{"formula": "Mg diffusion along the Σ17 (410)[001] symmetric tilt grain boundary in fcc Cu", "xc": "PBEsol", "remark": "the same calculation in r2SCAN missed its lab check; may depend on the cell's width", "Mg interstitial/interstitialcy migration energy, [001] direction [eV]": 1.13, "Mg interstitial/interstitialcy migration energy, [1-40] direction [eV]": 2.17}